Relaxed structures from a DFT study of SiMe4 adsorbed on fluorinated rutile SnO2(110), with 4.7 terminal F and 4.7 bridging F per nm²

They can include metastable forms and reference structures, such as a clean host or a free molecule. Learned potentials proposed many of the starting structures, and made any amorphous part.

A slab (C4F24H12O84SiSn48), relaxed in r2SCAN+rVV10 with the first 78 atoms held:
173
Lattice="11.7086 0 0 4.0184 10.9974 0 0 0 35" pbc="T T F"
F 2.622 1.834 5.001
F 5.241 3.667 5.001
F 7.865 5.499 5.001
F 10.487 7.33 5.001
F 13.108 9.16 5.001
F 4.019 10.996 5
F 7.162 0.92 5.77
F 9.783 2.751 5.77
F 12.404 4.586 5.769
F 3.317 6.419 5.77
F 5.939 8.251 5.77
F 8.559 10.085 5.769
Sn 11.705 0.003 6.897
Sn 2.618 1.837 6.897
Sn 5.239 3.67 6.898
Sn 7.86 5.502 6.898
Sn 10.481 7.336 6.897
Sn 13.102 9.168 6.897
O 9.626 0.186 7.003
O 4.697 1.655 7.011
O 12.247 2.019 7.004
O 7.318 3.487 7.01
O 3.159 3.853 7.006
O 9.939 5.321 7.011
O 5.781 5.686 7.006
O 12.559 7.154 7.012
O 8.402 7.519 7.005
O 3.473 8.987 7.01
O 11.023 9.352 7.005
O 6.094 10.82 7.011
Sn 5.851 0.004 7.1
Sn 8.472 1.837 7.101
Sn 11.093 3.67 7.098
Sn 13.714 5.503 7.1
Sn 4.627 7.336 7.1
Sn 7.248 9.169 7.099
O 7.161 0.921 8.353
O 9.782 2.755 8.352
O 12.402 4.587 8.352
O 3.316 6.42 8.352
O 5.937 8.254 8.352
O 8.558 10.087 8.352
O 11.704 0.006 8.982
O 2.617 1.838 8.983
O 5.239 3.671 8.984
O 7.86 5.503 8.984
O 10.481 7.336 8.983
O 13.102 9.17 8.983
Sn 1.308 0.92 10.277
Sn 3.929 2.753 10.277
Sn 6.55 4.586 10.278
Sn 9.171 6.419 10.278
Sn 11.792 8.252 10.277
Sn 14.413 10.085 10.277
O 9.217 0.771 10.363
Sn 7.162 0.921 10.416
O 5.106 1.071 10.364
O 11.839 2.604 10.364
Sn 9.783 2.753 10.415
O 7.727 2.903 10.363
O 2.751 4.437 10.364
Sn 12.404 4.586 10.414
O 10.348 4.736 10.364
O 5.373 6.27 10.362
Sn 3.317 6.42 10.415
O 12.969 6.569 10.362
O 7.994 8.103 10.363
Sn 5.938 8.252 10.415
O 3.882 8.402 10.363
O 10.614 9.936 10.362
Sn 8.559 10.085 10.415
O 6.503 10.235 10.362
O 11.706 0.004 11.594
O 2.618 1.837 11.595
O 5.239 3.671 11.595
O 7.86 5.504 11.595
O 10.482 7.336 11.595
O 13.102 9.169 11.594
O 7.162 0.92 12.455
O 9.783 2.753 12.455
O 12.404 4.585 12.454
O 3.318 6.418 12.454
O 5.939 8.252 12.454
O 8.559 10.084 12.455
Sn 11.706 0.003 13.631
Sn 2.619 1.836 13.631
Sn 5.24 3.669 13.632
Sn 7.861 5.502 13.631
Sn 10.483 7.335 13.632
Sn 13.103 9.168 13.634
O 9.65 0.153 13.688
O 4.675 1.687 13.687
O 12.272 1.986 13.69
O 7.295 3.52 13.687
O 3.184 3.819 13.688
O 9.916 5.353 13.687
O 5.805 5.651 13.688
O 12.538 7.185 13.684
O 8.426 7.484 13.69
O 3.451 9.018 13.684
O 11.047 9.318 13.688
O 6.072 10.852 13.687
Sn 5.852 0.003 13.772
Sn 8.473 1.836 13.772
Sn 11.094 3.669 13.772
Sn 13.715 5.502 13.769
Sn 4.628 7.336 13.77
Sn 7.249 9.168 13.772
O 7.162 0.921 15.069
O 9.782 2.754 15.068
O 12.405 4.588 15.067
O 3.317 6.419 15.066
O 5.936 8.252 15.068
O 8.559 10.086 15.068
O 0 -0.001 15.694
O 2.624 1.836 15.696
O 5.241 3.667 15.698
O 7.86 5.497 15.696
O 10.485 7.331 15.695
O 13.106 9.164 15.697
Sn 1.312 0.921 16.942
Sn 3.932 2.751 16.949
Sn 6.551 4.583 16.95
Sn 9.169 6.416 16.943
O 9.244 0.739 17.043
O 11.866 2.573 17.043
O 8.014 8.067 17.043
Sn 11.791 8.248 16.952
O 10.637 9.9 17.043
Sn 14.418 10.085 16.951
O 5.087 1.101 17.057
O 7.705 2.932 17.057
O 2.777 4.403 17.05
O 10.326 4.765 17.051
O 5.396 6.234 17.05
Sn 3.319 6.416 17.147
O 12.949 6.599 17.055
O 3.86 8.431 17.055
O 6.483 10.266 17.051
Sn 7.166 0.915 17.154
Sn 9.786 2.751 17.154
Sn 12.405 4.585 17.152
Sn 5.939 8.251 17.152
Sn 8.561 10.082 17.154
F 0.008 0.018 18.273
F 2.621 1.838 18.279
F 5.239 3.67 18.284
F 7.859 5.501 18.28
F 10.465 7.33 18.273
F 13.095 9.181 18.267
F 7.183 0.891 19.055
F 9.793 2.741 19.054
F 12.416 4.59 19.054
F 3.316 6.421 19.053
F 5.93 8.243 19.054
F 8.568 10.071 19.054
H 12.654 7.097 19.985
H 3.495 8.881 19.988
H 11.673 8.537 20.429
H 14.185 10.294 20.431
C 12.259 7.696 20.812
C 14.774 9.456 20.815
H 11.585 7.053 21.382
H 3.899 9.869 21.386
H 3.392 6.308 21.601
Si 13.691 8.325 21.85
C 2.997 6.874 22.447
H 12.406 10.159 22.932
H 2.39 6.197 23.052
H 3.841 7.211 23.052
C 12.998 9.313 23.286
H 12.354 8.687 23.909
H 13.805 9.701 23.911

A slab (C4F24H12O84SiSn48), relaxed in r2SCAN+rVV10 with the first 78 atoms held:
173
Lattice="11.7086 0 0 4.0184 10.9974 0 0 0 35" pbc="T T F"
F 2.622 1.834 5.001
F 5.241 3.667 5.001
F 7.865 5.499 5.001
F 10.487 7.33 5.001
F 13.108 9.16 5.001
F 4.019 10.996 5
F 7.162 0.92 5.77
F 9.783 2.751 5.77
F 12.404 4.586 5.769
F 3.317 6.419 5.77
F 5.939 8.251 5.77
F 8.559 10.085 5.769
Sn 11.705 0.003 6.897
Sn 2.618 1.837 6.897
Sn 5.239 3.67 6.898
Sn 7.86 5.502 6.898
Sn 10.481 7.336 6.897
Sn 13.102 9.168 6.897
O 9.626 0.186 7.003
O 4.697 1.655 7.011
O 12.247 2.019 7.004
O 7.318 3.487 7.01
O 3.159 3.853 7.006
O 9.939 5.321 7.011
O 5.781 5.686 7.006
O 12.559 7.154 7.012
O 8.402 7.519 7.005
O 3.473 8.987 7.01
O 11.023 9.352 7.005
O 6.094 10.82 7.011
Sn 5.851 0.004 7.1
Sn 8.472 1.837 7.101
Sn 11.093 3.67 7.098
Sn 13.714 5.503 7.1
Sn 4.627 7.336 7.1
Sn 7.248 9.169 7.099
O 7.161 0.921 8.353
O 9.782 2.755 8.352
O 12.402 4.587 8.352
O 3.316 6.42 8.352
O 5.937 8.254 8.352
O 8.558 10.087 8.352
O 11.704 0.006 8.982
O 2.617 1.838 8.983
O 5.239 3.671 8.984
O 7.86 5.503 8.984
O 10.481 7.336 8.983
O 13.102 9.17 8.983
Sn 1.308 0.92 10.277
Sn 3.929 2.753 10.277
Sn 6.55 4.586 10.278
Sn 9.171 6.419 10.278
Sn 11.792 8.252 10.277
Sn 14.413 10.085 10.277
O 9.217 0.771 10.363
Sn 7.162 0.921 10.416
O 5.106 1.071 10.364
O 11.839 2.604 10.364
Sn 9.783 2.753 10.415
O 7.727 2.903 10.363
O 2.751 4.437 10.364
Sn 12.404 4.586 10.414
O 10.348 4.736 10.364
O 5.373 6.27 10.362
Sn 3.317 6.42 10.415
O 12.969 6.569 10.362
O 7.994 8.103 10.363
Sn 5.938 8.252 10.415
O 3.882 8.402 10.363
O 10.614 9.936 10.362
Sn 8.559 10.085 10.415
O 6.503 10.235 10.362
O 11.706 0.004 11.594
O 2.618 1.837 11.595
O 5.239 3.671 11.595
O 7.86 5.504 11.595
O 10.482 7.336 11.595
O 13.102 9.169 11.594
O 7.162 0.919 12.455
O 9.784 2.753 12.454
O 12.404 4.586 12.454
O 3.317 6.42 12.455
O 5.938 8.252 12.455
O 8.559 10.084 12.455
Sn 11.705 0.004 13.63
Sn 2.618 1.837 13.632
Sn 5.239 3.67 13.634
Sn 7.86 5.503 13.632
Sn 10.482 7.336 13.631
Sn 13.103 9.169 13.632
O 9.649 0.153 13.688
O 4.674 1.687 13.685
O 12.27 1.986 13.69
O 7.295 3.52 13.685
O 3.183 3.819 13.688
O 9.916 5.354 13.687
O 5.804 5.652 13.688
O 12.538 7.187 13.687
O 8.426 7.485 13.69
O 3.449 9.019 13.686
O 11.047 9.318 13.688
O 6.07 10.852 13.687
Sn 5.85 0.004 13.77
Sn 8.472 1.838 13.77
Sn 11.094 3.67 13.772
Sn 13.715 5.503 13.771
Sn 4.627 7.335 13.772
Sn 7.248 9.169 13.773
O 7.161 0.921 15.067
O 9.78 2.755 15.068
O 12.403 4.589 15.068
O 3.315 6.421 15.069
O 5.936 8.254 15.068
O 8.559 10.088 15.068
O 2.62 1.833 15.694
O 5.242 3.666 15.698
O 7.863 5.499 15.695
O 10.486 7.336 15.696
O 13.103 9.167 15.698
O 15.721 10.996 15.695
Sn 1.304 0.918 16.941
Sn 9.174 6.421 16.943
Sn 11.794 8.251 16.95
Sn 14.413 10.083 16.95
O 11.857 2.57 17.043
Sn 3.925 2.751 16.952
O 2.772 4.402 17.043
Sn 6.553 4.588 16.951
O 5.398 6.239 17.042
O 8.019 8.073 17.044
O 9.239 0.737 17.051
Sn 7.162 0.919 17.148
O 5.084 1.102 17.055
O 7.704 2.934 17.055
O 10.327 4.769 17.051
O 12.949 6.601 17.058
O 3.858 8.432 17.058
O 10.639 9.903 17.051
O 6.479 10.265 17.051
Sn 9.783 2.754 17.153
Sn 12.404 4.584 17.153
Sn 3.319 6.415 17.154
Sn 5.939 8.251 17.154
Sn 8.558 10.085 17.153
F 11.702 0.004 18.279
F 2.598 1.833 18.272
F 5.229 3.685 18.267
F 7.87 5.518 18.273
F 10.483 7.338 18.28
F 13.101 9.17 18.284
F 7.156 0.926 19.055
F 9.773 2.746 19.054
F 12.412 4.573 19.054
F 3.337 6.389 19.055
F 5.946 8.24 19.054
F 8.568 10.091 19.055
H 4.764 1.618 19.983
H 7.32 3.394 20.007
H 3.784 3.066 20.407
H 6.3 4.813 20.43
C 4.361 2.223 20.801
C 6.882 3.974 20.825
H 3.677 1.587 21.366
H 7.709 4.388 21.405
H 7.186 0.829 21.624
Si 5.783 2.852 21.853
C 6.783 1.398 22.464
H 4.49 4.694 22.913
H 6.167 0.725 23.064
H 7.622 1.732 23.079
C 5.074 3.847 23.277
H 4.421 3.225 23.893
H 5.874 4.235 23.912

A slab (C4F24H12O84SiSn48), relaxed in r2SCAN+rVV10 with the first 78 atoms held:
173
Lattice="11.7086 0 0 4.0184 10.9974 0 0 0 35" pbc="T T F"
F 2.622 1.834 5.001
F 5.241 3.667 5.001
F 7.865 5.499 5.001
F 10.487 7.33 5.001
F 13.108 9.16 5.001
F 4.019 10.996 5
F 7.162 0.92 5.77
F 9.783 2.751 5.77
F 12.404 4.586 5.769
F 3.317 6.419 5.77
F 5.939 8.251 5.77
F 8.559 10.085 5.769
Sn 11.705 0.003 6.897
Sn 2.618 1.837 6.897
Sn 5.239 3.67 6.898
Sn 7.86 5.502 6.898
Sn 10.481 7.336 6.897
Sn 13.102 9.168 6.897
O 9.626 0.186 7.003
O 4.697 1.655 7.011
O 12.247 2.019 7.004
O 7.318 3.487 7.01
O 3.159 3.853 7.006
O 9.939 5.321 7.011
O 5.781 5.686 7.006
O 12.559 7.154 7.012
O 8.402 7.519 7.005
O 3.473 8.987 7.01
O 11.023 9.352 7.005
O 6.094 10.82 7.011
Sn 5.851 0.004 7.1
Sn 8.472 1.837 7.101
Sn 11.093 3.67 7.098
Sn 13.714 5.503 7.1
Sn 4.627 7.336 7.1
Sn 7.248 9.169 7.099
O 7.161 0.921 8.353
O 9.782 2.755 8.352
O 12.402 4.587 8.352
O 3.316 6.42 8.352
O 5.937 8.254 8.352
O 8.558 10.087 8.352
O 11.704 0.006 8.982
O 2.617 1.838 8.983
O 5.239 3.671 8.984
O 7.86 5.503 8.984
O 10.481 7.336 8.983
O 13.102 9.17 8.983
Sn 1.308 0.92 10.277
Sn 3.929 2.753 10.277
Sn 6.55 4.586 10.278
Sn 9.171 6.419 10.278
Sn 11.792 8.252 10.277
Sn 14.413 10.085 10.277
O 9.217 0.771 10.363
Sn 7.162 0.921 10.416
O 5.106 1.071 10.364
O 11.839 2.604 10.364
Sn 9.783 2.753 10.415
O 7.727 2.903 10.363
O 2.751 4.437 10.364
Sn 12.404 4.586 10.414
O 10.348 4.736 10.364
O 5.373 6.27 10.362
Sn 3.317 6.42 10.415
O 12.969 6.569 10.362
O 7.994 8.103 10.363
Sn 5.938 8.252 10.415
O 3.882 8.402 10.363
O 10.614 9.936 10.362
Sn 8.559 10.085 10.415
O 6.503 10.235 10.362
O 11.706 0.004 11.594
O 2.618 1.837 11.595
O 5.239 3.671 11.595
O 7.86 5.504 11.595
O 10.482 7.336 11.595
O 13.102 9.169 11.594
O 7.163 0.919 12.454
O 9.785 2.752 12.454
O 12.405 4.586 12.454
O 3.317 6.419 12.455
O 5.939 8.251 12.455
O 8.559 10.083 12.454
Sn 11.706 0.003 13.63
Sn 2.619 1.836 13.632
Sn 5.24 3.669 13.634
Sn 7.861 5.502 13.632
Sn 10.483 7.335 13.631
Sn 13.104 9.168 13.631
O 9.65 0.153 13.688
O 4.675 1.687 13.685
O 12.271 1.985 13.69
O 7.296 3.519 13.684
O 3.184 3.819 13.689
O 9.917 5.353 13.687
O 5.805 5.652 13.688
O 12.539 7.186 13.686
O 8.427 7.485 13.691
O 3.45 9.018 13.686
O 11.048 9.318 13.689
O 6.072 10.851 13.687
Sn 5.851 0.003 13.77
Sn 8.473 1.837 13.77
Sn 11.095 3.67 13.772
Sn 13.716 5.502 13.771
Sn 4.628 7.335 13.772
Sn 7.249 9.168 13.772
O 7.162 0.921 15.066
O 9.782 2.754 15.068
O 12.404 4.588 15.068
O 3.316 6.42 15.069
O 5.937 8.254 15.068
O 8.56 10.087 15.068
O 2.622 1.832 15.695
O 5.244 3.664 15.698
O 7.864 5.497 15.695
O 10.488 7.334 15.695
O 13.105 9.166 15.697
O 15.724 10.995 15.695
Sn 1.306 0.917 16.943
Sn 9.175 6.42 16.942
Sn 11.796 8.25 16.949
Sn 14.415 10.081 16.949
O 9.241 0.735 17.048
O 11.86 2.568 17.043
Sn 3.928 2.75 16.952
O 2.773 4.401 17.042
Sn 6.554 4.586 16.953
O 5.399 6.237 17.042
O 8.021 8.072 17.042
O 10.641 9.902 17.049
Sn 7.165 0.917 17.147
O 5.086 1.101 17.056
O 7.706 2.933 17.056
O 10.329 4.767 17.051
O 12.95 6.6 17.057
O 3.86 8.43 17.057
O 6.481 10.264 17.052
Sn 9.785 2.752 17.152
Sn 12.406 4.583 17.153
Sn 3.321 6.414 17.154
Sn 5.941 8.25 17.154
Sn 8.56 10.083 17.152
F 11.704 0.002 18.279
F 2.603 1.832 18.274
F 5.23 3.682 18.269
F 7.872 5.518 18.273
F 10.484 7.337 18.279
F 13.103 9.169 18.283
F 7.164 0.92 19.053
F 9.778 2.742 19.054
F 12.414 4.572 19.053
F 3.338 6.389 19.055
F 5.949 8.238 19.054
F 8.572 10.087 19.054
H 4.806 1.591 20.001
H 7.35 3.384 19.977
H 6.328 4.793 20.429
H 3.829 3.029 20.454
C 4.42 2.189 20.832
C 6.927 3.959 20.807
H 3.753 1.546 21.409
H 7.765 4.377 21.368
H 7.282 0.813 21.584
Si 5.863 2.821 21.854
C 6.893 1.375 22.435
H 6.298 0.694 23.048
H 7.742 1.717 23.032
H 4.587 4.649 22.959
C 5.187 3.803 23.302
H 4.555 3.174 23.933
H 6.002 4.193 23.916

A slab (C4F24H12O84SiSn48), relaxed in r2SCAN+rVV10 with the first 78 atoms held:
173
Lattice="11.7086 0 0 4.0184 10.9974 0 0 0 35" pbc="T T F"
F 2.622 1.834 5.001
F 5.241 3.667 5.001
F 7.865 5.499 5.001
F 10.487 7.33 5.001
F 13.108 9.16 5.001
F 4.019 10.996 5
F 7.162 0.92 5.77
F 9.783 2.751 5.77
F 12.404 4.586 5.769
F 3.317 6.419 5.77
F 5.939 8.251 5.77
F 8.559 10.085 5.769
Sn 11.705 0.003 6.897
Sn 2.618 1.837 6.897
Sn 5.239 3.67 6.898
Sn 7.86 5.502 6.898
Sn 10.481 7.336 6.897
Sn 13.102 9.168 6.897
O 9.626 0.186 7.003
O 4.697 1.655 7.011
O 12.247 2.019 7.004
O 7.318 3.487 7.01
O 3.159 3.853 7.006
O 9.939 5.321 7.011
O 5.781 5.686 7.006
O 12.559 7.154 7.012
O 8.402 7.519 7.005
O 3.473 8.987 7.01
O 11.023 9.352 7.005
O 6.094 10.82 7.011
Sn 5.851 0.004 7.1
Sn 8.472 1.837 7.101
Sn 11.093 3.67 7.098
Sn 13.714 5.503 7.1
Sn 4.627 7.336 7.1
Sn 7.248 9.169 7.099
O 7.161 0.921 8.353
O 9.782 2.755 8.352
O 12.402 4.587 8.352
O 3.316 6.42 8.352
O 5.937 8.254 8.352
O 8.558 10.087 8.352
O 11.704 0.006 8.982
O 2.617 1.838 8.983
O 5.239 3.671 8.984
O 7.86 5.503 8.984
O 10.481 7.336 8.983
O 13.102 9.17 8.983
Sn 1.308 0.92 10.277
Sn 3.929 2.753 10.277
Sn 6.55 4.586 10.278
Sn 9.171 6.419 10.278
Sn 11.792 8.252 10.277
Sn 14.413 10.085 10.277
O 9.217 0.771 10.363
Sn 7.162 0.921 10.416
O 5.106 1.071 10.364
O 11.839 2.604 10.364
Sn 9.783 2.753 10.415
O 7.727 2.903 10.363
O 2.751 4.437 10.364
Sn 12.404 4.586 10.414
O 10.348 4.736 10.364
O 5.373 6.27 10.362
Sn 3.317 6.42 10.415
O 12.969 6.569 10.362
O 7.994 8.103 10.363
Sn 5.938 8.252 10.415
O 3.882 8.402 10.363
O 10.614 9.936 10.362
Sn 8.559 10.085 10.415
O 6.503 10.235 10.362
O 11.706 0.004 11.594
O 2.618 1.837 11.595
O 5.239 3.671 11.595
O 7.86 5.504 11.595
O 10.482 7.336 11.595
O 13.102 9.169 11.594
O 7.145 0.91 12.446
O 9.799 2.766 12.446
O 12.421 4.6 12.468
O 3.316 6.421 12.475
O 5.936 8.253 12.475
O 8.54 10.074 12.468
Sn 11.706 0.006 13.63
Sn 2.618 1.838 13.637
Sn 5.237 3.671 13.632
Sn 7.86 5.505 13.632
Sn 10.481 7.337 13.637
Sn 13.101 9.169 13.632
O 9.645 0.159 13.707
O 4.674 1.685 13.725
Sn 8.472 1.838 13.689
O 12.269 1.991 13.723
O 7.298 3.517 13.709
Sn 11.113 3.685 13.749
O 3.184 3.819 13.742
O 9.918 5.353 13.726
O 5.806 5.649 13.745
O 12.536 7.189 13.744
O 8.426 7.485 13.743
O 3.445 9.025 13.748
O 11.043 9.321 13.722
O 6.069 10.855 13.743
Sn 9.85 10.989 13.748
Sn 13.72 5.508 13.801
Sn 4.626 7.337 13.788
Sn 7.241 9.165 13.8
O 7.176 0.929 15.037
O 9.768 2.745 15.035
O 12.388 4.577 15.124
O 3.317 6.421 15.116
O 5.937 8.251 15.114
O 8.575 10.097 15.122
O 11.672 0.051 15.735
O 2.618 1.84 15.743
O 5.268 3.63 15.738
O 7.887 5.461 15.737
O 10.48 7.342 15.744
O 13.066 9.216 15.738
Sn 1.308 0.917 16.985
Sn 7.159 0.919 17.036
Sn 3.924 2.764 16.989
Sn 9.784 2.76 17.033
Sn 6.537 4.603 16.973
Sn 9.163 6.427 16.985
Sn 11.795 8.249 16.993
Sn 14.423 10.072 16.966
O 2.768 4.407 17.131
O 5.392 6.243 17.11
O 12.943 6.6 17.13
O 8.017 8.078 17.13
O 3.86 8.433 17.105
O 6.48 10.269 17.117
O 9.227 0.763 17.232
O 5.127 1.12 17.201
O 11.816 2.559 17.198
O 7.717 2.915 17.231
Sn 12.406 4.592 17.209
O 10.295 4.735 17.194
Sn 3.316 6.423 17.195
Sn 5.934 8.253 17.194
O 10.662 9.941 17.215
Sn 8.549 10.086 17.202
F 11.688 0.003 18.349
F 2.616 1.837 18.343
F 10.477 7.333 18.345
F 5.256 3.675 18.353
F 7.852 5.49 18.351
F 13.115 9.188 18.352
F 12.337 4.546 19.127
F 3.313 6.425 19.108
F 5.938 8.26 19.107
F 8.576 10.141 19.121
F 7.465 1.093 19.396
F 9.534 2.609 19.355
Si 8.542 1.814 20.397
H 11.356 9.562 20.468
H 13.999 10.85 20.458
H 7.135 3.776 20.665
H 9.917 8.62 20.798
H 5.463 0.062 21.222
C 9.562 0.536 21.2
C 7.64 3.085 21.343
C 10.673 9.252 21.263
H 10.395 1.005 21.729
C 10.021 10.447 21.945
H 13.001 10.945 21.911
H 6.886 2.627 21.985
H 8.325 3.662 21.967
H 11.243 8.641 21.968
H 6.735 0.078 22.462
H 9.301 10.125 22.699
